Computed values

At the AFQMC on cohesion (with the RPA's size correction) level, Be4SiO3N2 (Cmc21) shows a cohesive energy by AFQMC of 6.04 eV per atom and a share of the cohesive energy that comes from correlation of 28 %.
At the r2SCAN+U+rVV10 level, ScSiF7 (Imma) shows a density of 2.93 g/cm³.
At the DFT (r2SCAN) level, Cu2RuO6 (P21/m) (remark: the magnetic order is undecided) shows a largest atomic moment of 0.23 μB, a magnetisation of 0.00 T, a size of the spin polarisation at Fermi level of 41 % and a lead of parallel spins over the best other order of 0.0 meV per magnetic atom.
According to hybrid DFT (HSE06), La2MgGeO6 (Fdd2) has a theoretical band gap of 5.22 eV.
At the hybrid DFT (HSE06) level, Ag2W2O7 (Fd-3m) shows an energy of formation of -1.37 eV per atom.
At the DFT (r2SCAN) level, VAsO5 (P1) shows an energy of formation of -1.54 eV per atom.
According to DFT (r2SCAN), Mg2ZrO3 (P-3m1) has a net moment of 0.00 μB per atom.
According to r2SCAN+U, Cs2Ni3F8 (C2/m) has an energy of formation of -2.50 eV per atom.
At the DFT (r2SCAN) level, MnNiAs (Pnma) shows a net moment of 1.33 μB per atom.
At the DFT (r2SCAN) level, SrNi4Si (Cccm) shows a theoretical band gap of 0.00 eV.
At the DFT (r2SCAN) level, the (301) Tb2CdGe2 surface (P4/mbm) shows a surface energy of 1.20 J/m².
At the DFT (r2SCAN) level, ScBe4C2N (R3m) shows a density of 3.11 g/cm³, an energy above competing phases of 53 meV/atom and a cohesive energy of 5.61 eV/atom.
According to r2SCAN+rVV10, Ru3As2 (P21/m) has a density of 10.37 g/cm³, an energy above competing phases of 144 meV/atom, a cohesive energy of 5.38 eV/atom and a states at Fermi level of 0.60 per eV per atom.
At the hybrid DFT (HSE06) level, Mg3IrO6 (R-3) shows a volume of 10.8 Å³ per atom.
According to r2SCAN+U+rVV10, TiO(SO3) (R-3m) has a net moment of 0.00 μB per atom.
According to r2SCAN+rVV10, BiAsS3 (Pnma) has a density of 5.35 g/cm³, an energy above competing phases of 45 meV/atom and a cohesive energy of 3.23 eV/atom.